Calculated properties

## α-cristobalite SiO2(101) surface with 4.9 single silanol groups/nm², reaction O-SiH3* + MeOH → O-SiH2(OMe)* + H2 (co-reactant's ligand exchange; following O-H* + SiH3(NiPr2) → O-SiH3* + HNiPr2; the grafted Si is bonded to one O of the surface), 1.63 nm² cell
transition-state theory on rev-vdW-DF2//r²SCAN+rVV10 results
remark: r2SCAN+rVV10 missed its lab check on barriers; a higher saddle may lie on the way
log10 of the rate of crossing the barrier in s⁻¹ (from the gas at 1 Torr, per free site, 100 °C): -7.7
log10 of the rate of crossing the barrier in s⁻¹ (from the gas at 1 Torr, per free site, 200 °C): -6.2
log10 of the rate of crossing the barrier in s⁻¹ (from the gas at 1 Torr, per free site, 300 °C): -5.2
log10 of the rate of crossing the barrier in s⁻¹ (from the gas at 1 Torr, per free site, 400 °C): -4.5
log10 of the rate constant of crossing the barrier in s⁻¹ (from the adsorbed state, 100 °C): -6.2
log10 of the rate constant of crossing the barrier in s⁻¹ (from the adsorbed state, 200 °C): -2.8

## zinc-blende GaAs (F-43m), N on As's site next to Sn on Ga's site, charge 0, C3v symmetry, local vibrational mode: the highest of 2, 2-fold degenerate
PBEsol at r²SCAN's lattice results
harmonic wavenumber (64-site cell, one k-point): 443 cm-1

## ordered In0.25Al0.75P (P-43m, No. 215), substitutional B on the P site (BP), an ordered alloy
r²SCAN results
remark: this charge state isn't settled
distance from the B atom to its nearest neighbour, Al (charge 0): 2.17 Å
displacement of the B atom from the lattice site (charge 0): 0.07 Å

## additional C atom in a-Ru80P20, mean over cells, no tunneling
RPBE + harmonic transition-state theory on rescaled r²SCAN geometries and vibrations results
remark: not checked against measurements; for H in metallic glasses such barriers are mostly above the measured ones; a learned potential made the glass; may be off by several orders of magnitude
log10 of the diffusivity in m²/s (25 °C): -28.1
log10 of the diffusivity in m²/s (100 °C): -23.8
log10 of the diffusivity in m²/s (400 °C): -16.1

## gaseous PtCl(CO)2, name: dicarbonylchloroplatinum
binary-encounter-Bethe (BEB) theory on G0W0 levels//ωB97X-D3(BJ) results
remark: not checked against measurements
total electron-impact ionization cross section at 10 eV: 0.0935 Å²
total electron-impact ionization cross section at 12 eV: 0.826 Å²
total electron-impact ionization cross section at 15 eV: 2.66 Å²
total electron-impact ionization cross section at 20 eV: 5.67 Å²
total electron-impact ionization cross section at 30 eV: 10.4 Å²
total electron-impact ionization cross section at 50 eV: 14.5 Å²

## boron nitride (F-43m, No. 216), Si–vacancy defect pair (SiB–VN), charge +1, spin 1/2, about Cs symmetry, nucleus: Si with 3 N at 1.76 to 1.81 Å, part of the defect, 2.27 Å from the atom with the most spin
PBEsol on HSE06 geometries results
remark: the isotropic part lacks core polarization
isotropic ²⁹Si hyperfine coupling a: 23.1 MHz
axial ²⁹Si hyperfine coupling b (A∥ = a + 2b): -20.3 MHz

## dissociation of adsorbed Si2H6 into 2 adsorbed SiH3 on Mo(110) at a Br precoverage of 3.6 nm⁻², 1.12 nm² cell
harmonic transition-state theory on r²SCAN+rVV10//rev-vdW-DF2 results
remark: the same calculation in rev-vdW-DF2 missed its lab check on clean surfaces' barriers; an adsorbed state may be short-lived; the barrier may be far too high, as the path may not begin at the reactant's lowest pose; only an estimate, as no saddle converged
log10 of the backward rate constant in s⁻¹ (300 °C, per site at unit coverages): 4.0

## surface decomposition of AlH(CH3)2* to Al(CH3)2* + H* on the Al termination of Ni2Al3(10-11)
r²SCAN+rVV10//rev-vdW-DF2 results
remark: this method puts whole depositions too far uphill
reaction energy (each species adsorbed separately): -0.09 eV

## BaF2(111), reaction Ba* + PMe3(g) → Ba(PMe3)* at a top Ba atom (originally bonded to 7 F), 1.48 nm² cell
RPBE//r²SCAN+rVV10 results
remark: not checked against measurements
reaction energy of the ligand's uptake: 0.24 eV

## a-In-Zn-O (cation ratio In:Zn = 5:1), O atom (bonded to 3 In; 3.16 Å from the defect) at interstitial H (charge +1; as a hydroxyl; nearest metals In at 2.6 Å, In at 2.8 Å, In at 2.9 Å, In at 2.9 Å and In at 3.1 Å)
HSE06 on r²SCAN geometries results
remark: such values missed their lab check; a learned potential made the glass
quadrupole coupling C_Q of ¹⁷O: 5.66 MHz

## antipolar Pbca phase of Hf0.5Zr0.5O2 with Sr substituted on 6.25% of the cation sites and 3.12% of the O sites vacant for charge compensation, clamped to the polar phase's (001) plane at +2% biaxial strain, in its own lowest orientation, one quasi-random Hf15Zr15Sr2O62 cell
r²SCAN+rVV10 results
volume per cation site: 34.28 Å³
mean in-plane stress (positive if tensile): 5.1 GPa

## AlP:Te (F-43m, N_Te = 3.8×10²⁰ cm⁻³, 1.56% of P sites), periodic array of neutral dopants, at the undoped r2SCAN lattice, no spin-orbit coupling
HSE06 on r²SCAN geometries results
remark: not checked against measurements
dopant scattering potential for electrons (rms matrix element times cell volume, between states 1.15 Å⁻¹ apart and 0.00 eV from the band edge): 120 eV Å³

## monoclinic zirconium(IV) oxide (P21/c, No. 14), La–Ti defect pair (LaZr–TiZr), charge 0, spin 1/2, about C1 symmetry, nucleus: O with 3 Zr at 2.05 to 2.18 Å, 2.71 Å from the atom with the most spin
HSE06 results
remark: a lower, rearranged state exists
net p spin on the atom (in its PAW sphere): 0.018 electrons

## amorphous In-Ga oxide (In:Ga = 3:1), O atom (of those within 4 Å) whose 1s level changes most at an O vacancy holding one H (charge +1)
LAK on r²SCAN geometries results
remark: such values missed their lab check; a learned potential made the glass; some sites aren't minima in HSE06; some sites include a lasting rearrangement of the glass
size of the quadrupole coupling C_Q of ¹⁷O (mean over 24 sites): 3.16 MHz
size of the quadrupole coupling C_Q of ¹⁷O (lowest of 24 sites): 0.87 MHz
size of the quadrupole coupling C_Q of ¹⁷O (highest of 24 sites): 6.37 MHz
scatter (1σ) of the size of the quadrupole coupling C_Q of ¹⁷O (over 24 sites): 1.50 MHz
size of the quadrupole coupling C_Q of ¹⁷O (mean over the 4 sites where it's bonded to 2 In and 1 Ga): 4.43 MHz
size of the quadrupole coupling C_Q of ¹⁷O (mean over the 4 sites where it's bonded to 3 In): 4.79 MHz

## HfO2 (Pca21), Zr on Hf's site next to Zr on Hf's site, charge -1, spin 1/2, about C1 symmetry, nucleus: Hf with 7 O at 2.05 to 2.21 Å, 3.4 Å from the atom with the most spin
DD-PBE0 on HSE06 geometries results
remark: hardly checked against measurements for such a metal; the electron may be partly the host's own; the isotropic part lacks core polarization
isotropic ¹⁷⁷Hf hyperfine coupling a: -4.61 MHz
axial ¹⁷⁷Hf hyperfine coupling b (A∥ = a + 2b): 0.86 MHz

## gas-phase reaction Ru(CO)4(PF3) → Ru(CO)4 + PF3
a collision-limit estimate on r²SCAN-D4//PBE0-D3(BJ) results
remark: not checked against measurements
log10 of an upper bound on the high-pressure rate constant in s⁻¹ (200 °C): 3.0
log10 of an upper bound on the high-pressure rate constant in s⁻¹ (300 °C): 5.8
log10 of an upper bound on the high-pressure rate constant in s⁻¹ (400 °C): 7.7

## niobium disilicide (P6222, No. 180), migration of the H interstitial
r²SCAN results
remark: not checked against measurements
migration barrier for diffusion in three dimensions (without zero-point energy): 0.53 eV
migration barrier for diffusion in three dimensions (with zero-point energy): 0.50 eV

## InSb (F-43m) with Si on 3.12% of the Sb sites (4.5×10²⁰ cm⁻³), periodic array of neutral dopants, at the undoped r2SCAN+rVV10 lattice
r²SCAN results
remark: not checked against measurements
mean linear lattice strain if the cell were freed: -0.269 %
linear lattice strain per dopant density: -5.96 Å³
calculated change in the band gap from the dopants' lattice strain alone: 0.049 eV

## oxygen vacancy near the SiO2/Si(001) interface, 0.1 Å into the Si from interface 1, total charge 0, reaction: Si-Si + HF → Si-F + H-Si
r²SCAN+rVV10 results
remark: one path at one site in one model; not checked against measurements
forward barrier: 1.40 eV
reverse barrier: 1.97 eV
reaction energy (final less initial state): -0.57 eV

## bare (111)-oriented copper surface, In atom (bonded to 3 C, and to 3 Cu of the surface) of intact adsorbed (3-dimethylaminopropyl)dimethylindium, coverage 1.14 per nm²
r²SCAN+rVV10 results
remark: partly dissociated, with a bond stretched by over 18%; at best metastable, as a reacted form is lower
shortest bond length In-C: 2.21 Å
longest bond length In-C: 2.24 Å
shortest bond length In-Cu (to the surface): 2.80 Å
longest bond length In-Cu (to the surface): 2.90 Å
height above the adsorbate-free surface's top heavy atom: 2.4 Å

## amorphous indium gallium zinc oxide with an atomic ratio of In:Ga:Zn = 5:1:6, O atom (bonded to 2 In and 1 Ga; 3.93 Å from the defect) at an O vacancy with one H 2.7 Å away (charge -1; as H on metal; the missing O was bonded to 1 In, 1 Ga and 1 Zn; the metals nearest to the vacant site are Ga at 1.6 Å, Zn at 1.7 Å, In at 2.3 Å, Zn at 3.2 Å and Zn at 3.7 Å)
HSE06 on r²SCAN geometries results
remark: such values missed their lab check; a learned potential made the glass; it may ionize in a larger cell; metals trap two of the electrons, and in HSE06 such forms are almost never as stable as charge +1
quadrupole coupling C_Q of ¹⁷O: 4.95 MHz

## amorphous indium gallium zinc oxide with an atomic ratio of In:Ga:Zn = 1:1:4, Ga atom (bonded to 4 O; 2.73 Å from the defect) at an O vacancy (charge +2; the missing O was bonded to 1 In, 1 Ga and 2 Zn; nearest metals Zn at 2.6 Å, In at 2.6 Å, Ga at 2.7 Å, Zn at 2.8 Å and Ga at 3.2 Å)
r²SCAN results
remark: not checked against measurements; a learned potential made the glass; without the cell's charged background, about 0.2 eV higher per unit of positive charge; with the core hole its sign may differ
initial-state Ga 1s binding-energy shift (relative to its element's mean in the defect-free film): 0.45 eV
initial-state Ga 1s binding-energy shift (relative to the same atom without the defect): 0.35 eV

## O vacancy with 2 H atoms added near the interface between HfSiO4 and Si(001), 0.4 Å into the amorphous HfSiO4 from interface 1, the upper (001) face of Si against HfSiO4
HSE06 results
remark: one site in one model; one charge is only metastable; the passivant doesn't stay bonded at the defect; this method missed its lab check
transition level above valence band of Si (+1/0): -0.22 eV

## reaction Rh(acac)(CO)2* → Rh(acac)(CO)* + CO* on Rh(211) precovered with 5.6 CH3 per nm², 1.78 nm² cell, acac: acetylacetonate
RPBE//rev-vdW-DF2 results
remark: the reactant is unbound in this method, so this means little
activation barrier from the adsorbed reactant: 0.04 eV

## encounter complex of AlH(CH3)2 and HN(CH3)2 in the gas-phase protolysis yielding Al(N(CH3)2)(CH3)2 and H2, singlet
ωB97M-V//ωB97X-D3(BJ) results
remark: not checked against measurements
enthalpy at 298 K relative to the separated reactants: -121.4 kJ/mol

## bond scission in SiH3* yielding SiH2* + H* on Si-terminated HfSi(210) (axes chosen so that b < c < a)
optB88-vdW//rev-vdW-DF2 results
remark: not checked against measurements
reaction energy (each species adsorbed separately): 0.03 eV

## non-crystalline GeSe, reaction Ge-Ge + HF → Ge-F + H-Ge of one molecule with one Ge-Ge bond, at one 2.59 Å bond picked for a low transition state, with the attacked Ge bonded to 2 Se and 1 Ge, and the leaving Ge to 3 Se and 1 Ge at angles of 107°, 116° and 122° to the bond
r²SCAN+rVV10 results
remark: a learned potential made the glass
calculated gap of the cell at Γ (before the molecule comes): 0.94 eV
calculated gap of the cell at Γ (with the molecule beside it, before it reacts): 0.91 eV
calculated gap of the cell at Γ (at the transition state): 0.93 eV
calculated gap of the cell at Γ (in the product): 0.94 eV

## amorphous In-Ga-Zn oxide (In:Ga:Zn = 2:1:2), In atom (with a share of the trapped electrons; neighbours O at 2.18 and 2.19 Å; nearest metal Zn at 3.06 Å; 3.56 Å from the defect) at interstitial H (charge -1; as a hydroxyl; nearest metals Zn at 2.4 Å, In at 2.5 Å, Zn at 2.6 Å, Zn at 3.0 Å and In at 3.0 Å)
LAK ΔSCF on r²SCAN geometries results
remark: not checked against measurements; a learned potential made the glass; it may ionize in a larger cell; metals trap two of the electrons, and in HSE06 such forms are almost never as stable as charge +1; includes a lasting rearrangement of the glass; without the cell's charged background, about 0.2 eV higher per unit of positive charge
core-level In 3d binding-energy shift (relative to its element's mean in the defect-free film): -0.52 eV

## non-crystalline In2O3, one H2O molecule, at one cell's lowest site, centred 2.3 Å from the nearest atom of the undisturbed glass, closest contact H to O 1.50 Å
PBE0-D3(BJ) on r²SCAN+rVV10 geometries results
remark: not checked against measurements; a learned potential made the glass; for the intact gas, which may also react with the glass; the energy may include a settling of the glass
solution energy (from the free gas, negative if bound): -1.11 eV

## amorphous In-Ga-Zn oxide (In:Ga:Zn = 4:1:1), H atom (neighbours Ga at 1.60 Å (which has 3 O), Zn at 1.84 Å (4 O); nearest O at 2.45 and 2.48 Å) at interstitial H (charge -1; as H on metal; nearest metals Ga at 1.6 Å, Zn at 1.8 Å, In at 2.5 Å, Zn at 2.7 Å and Ga at 3.1 Å)
LAK on r²SCAN geometries results
remark: such values missed their lab check, which had only other elements; a learned potential made the glass; usually not the lowest form at this charge; includes a lasting rearrangement of the glass
quadrupole coupling C_Q of ²H: 0.082 MHz
field-gradient asymmetry η: 0.23

## a-In-Ga-O (cation ratio In:Ga = 2:1), O atom (bonded to 1 In and 2 Ga; to 2 In and 2 Ga without the defect; 2.53 Å from the defect) at interstitial H (charge -1; as H on metal; nearest metals In at 1.7 Å, In at 2.7 Å, In at 2.9 Å, In at 3.3 Å and In at 3.4 Å)
LAK on r²SCAN geometries results
remark: such values missed their lab check; a learned potential made the glass; usually not the lowest form at this charge; includes a lasting rearrangement of the glass
quadrupole coupling C_Q of ¹⁷O: 6.08 MHz

## Mo3Si (Pm-3n), dissolved V, rich limits set by the pure elements or spontaneous vacancies, ignoring other compounds
PBEsol on r²SCAN geometries results
remark: the same calculation in r2SCAN missed its lab check
equilibrium activation energy of diffusion by Mo vacancies, from its most stable site (Mo-rich): 5.34 eV
equilibrium activation energy of diffusion by Mo vacancies, from its most stable site (Si-rich): 4.84 eV